non-crystalline SiO2 with 4.1 surface OH groups per square nanometer, reaction Ru(acac)2(CO)2 → Ru(acac)2(CO)* + CO (Ru(acac)2(CO)2 = bis(acetylacetonato)dicarbonylruthenium) at a full inhibitor layer of acetic acid (bound by AcOH + OH* → C2H3O2* + H2O; 3.4 per nm²), cell footprint 1.45 nm², gas pressure set to 10 Pa; transition-state theory on r²SCAN+rVV10 (remark: not checked against measurements; one patch of a glass that a learned potential made; the separated products may be too high; the slab has a lower form; with estimated vibrations); EA (Arrhenius) for volatile product desorption at 250 °C 0.38 eV; log10 of the product desorption prefactor in s⁻¹ (250 °C) 15.8; log10[k_des(product) (s⁻¹)] at 250 °C 12.1
pristine Cu(111), reaction C5HF6O2* + H2 → Hhfac + H* at a full inhibitor layer of hexafluoroacetylacetone (enol) (bound by Hhfac → C5HO2F6* + ½ H2; 2.7 per nm²), cell footprint 1.48 nm², gas pressure set to 10 Pa; transition-state theory on r²SCAN+rVV10 (remark: this method missed its lab check on layers' densities and losses); EA (Arrhenius) for volatile product desorption at 250 °C 0.88 eV; log10 of the product desorption prefactor in s⁻¹ (250 °C) 17.5; log10[k_des(product) (s⁻¹)] at 250 °C 9.0